- half-Heusler ThNiSn: hybrid DFT (HSE06) K_HSE06 107 GPa, G_HSE06 57 GPa, HSE06 Young's modulus 145 GPa
- BaZrN2 (P4/nmm, tetragonal): hybrid DFT (HSE06) K_HSE06 109 GPa, G_HSE06 44 GPa, HSE06 Young's modulus 117 GPa